Simulation summary

Crystal	Symmetry	Theory	Remark	Result
InGaO3 (11-20) on a GaAs (110) substrate	-	r2SCAN+rVV10	-	work of separation 1.09 J/m²; shortest interfacial contact distance 1.82 Å; dipole potential step across the interface -0.910 eV
Zn0.375Cd0.625Se/Hg0.125Zn0.5625Cd0.1875Mg0.125Se0.6875Te0.3125 on InP(001)	-	HSE06 + spin-orbit coupling	-	conduction band offset (second layer relative to the first layer) 0.214 eV; valence band offset (first layer relative to the second layer) -0.420 eV; calculated energy gap of the first layer 1.62 eV; calculated energy gap of the second layer 1.41 eV
Co impurity in Cu at T = 450 K	-	r2SCAN meta-GGA	-	free energy of grain boundary segregation -0.057 eV; E_seg at the most stable site -0.074 eV; solute misfit volume 0.419 Å3
HfH2 (101) on an AgYTe2 (100) substrate	-	r2SCAN+rVV10	-	shortest interfacial contact distance 2.48 Å; dipole potential step across the interface -1.34 eV
strontium nickel niobium oxide (Sr2NiNbO6)	No. 87	r2SCAN meta-GGA	the magnetic order is undecided	maximum magnetic moment on an individual atom 0.92 μB; saturation magnetisation μ_0M_s 0.00 T; magnitude of the spin polarisation of the Fermi-level density of states 0.00 %; energetic preference for ferromagnetism over the lowest-lying alternative ordering -1 meV per magnetic atom
CaO (100) on an YPtSb (110) substrate, coincidence cell 2	-	r2SCAN+rVV10	-	work of separation 0.958 J/m²; shortest interfacial contact distance 2.27 Å; dipole potential step across the interface -2.12 eV
SiS2 (100) with a Mo2GaC (0001) overlayer	-	r2SCAN+rVV10 with HSE06 band edges	this method failed a lab check: a barrier's change between two metals on one substrate	n-type Schottky barrier height 2.29 eV; p-type Schottky barrier height 1.59 eV
In0.5625Ga0.4375As0.3125P0.6875/In0.5625Al0.4375As0.125P0.875 interface, pseudomorphic on InP(001)	-	HSE06 + spin-orbit coupling	-	valence band offset (first layer relative to the second layer) 0.279 eV; calculated energy gap of the first layer 1.13 eV
YNi2 (100) on a V3Si (100) substrate	-	r2SCAN+rVV10	-	work of separation 4.03 J/m²; shortest interfacial contact distance 2.23 Å; contact potential difference Φ(film) − Φ(substrate) 0.235 eV
SrZrO3/Ba0.5Sr0.5Zr0.5Hf0.5O3 interface, pseudomorphic on La0.5Bi0.5LuO3(001)	-	a dielectric-dependent hybrid + spin-orbit coupling	this method failed a lab check: barrier for electrons	conduction band offset (second layer relative to the first layer) -0.0523 eV
Pnma BaSi2O5(100) on I-42d SiO2(110)	-	r2SCAN+rVV10	-	shortest interfacial contact distance 1.65 Å
β-Al1.25In0.5Ga0.25O3/β-(AlxIn1−x)2O3 (x = 0.75) interface, pseudomorphic on β-Ga2O3(001)	-	a dielectric-dependent hybrid + spin-orbit coupling	this method failed a lab check: barrier for holes	valence band offset (first layer relative to the second layer) 0.155 eV
ZnSiAs2 (100) on a CaHI (001) substrate	-	r2SCAN+rVV10	-	work of separation 0.203 J/m²; shortest interfacial contact distance 3.53 Å; dipole potential step across the interface -0.0107 eV
InF3 (10-11) with a MoSi2 (001) overlayer	-	r2SCAN+rVV10 with HSE06 band edges	this method failed a lab check: a barrier's change between two metals on one substrate	n-type Schottky barrier height 0.584 eV; p-type Schottky barrier height 5.85 eV
F-43m TmNiSb(110) on P213 FeSi(110)	-	r2SCAN+rVV10	-	work of separation 3.30 J/m²; shortest interfacial contact distance 2.31 Å; dipole potential step across the interface -1.78 eV
AlB2-type YSi2 (10-10) on a Ni3S2 (10-11) substrate	-	r2SCAN+rVV10	-	work of separation 2.12 J/m²; shortest interfacial contact distance 2.28 Å; contact potential difference Φ(film) − Φ(substrate) -0.155 eV
SrF2 (110) on a trigonal SiO2 (10-11) substrate, coincidence cell 2	-	r2SCAN+rVV10	-	shortest interfacial contact distance 1.61 Å
Na (100) on a Li2AgSb (100) substrate	-	r2SCAN+rVV10	this method failed a lab check: work of separation	work of separation 0.674 J/m²
Al0.6Si0.4O1.03N0.44 on a GaN substrate	-	r2SCAN with hybrid band edges	a learned potential made the glass	valence band offset (semiconductor relative to the insulator) 0.623 eV
P63/mmc SrAgP(0001) on P63/mmc Al5C3N(0001)	-	r2SCAN+rVV10	-	work of separation 0.546 J/m²; shortest interfacial contact distance 2.90 Å; dipole potential step across the interface -0.720 eV
Rh3Mo on amorphous HfO2	-	r2SCAN with HSE06 band edges	a learned potential made the glass; doubtful	p-type Schottky barrier height 3.46 eV
P-3m1 HfSe2(0001) on P-3m1 La2O3(0001)	-	r2SCAN+rVV10	-	work of separation 0.384 J/m²; shortest interfacial contact distance 3.44 Å; dipole potential step across the interface -0.290 eV
monolayer PtSe2 supported on Ni (100)	-	r2SCAN+rVV10 with HSE06 band edges	this method failed a lab check: a barrier's change between two contacts, against spectra	n-type Schottky barrier height 1.11 eV; p-type Schottky barrier height 0.627 eV
Pd2Si (10-10) on a ZrSi2 (001) substrate, coincidence cell 3	-	r2SCAN+rVV10	-	work of separation 2.94 J/m²; shortest interfacial contact distance 2.32 Å; contact potential difference Φ(film) − Φ(substrate) 0.238 eV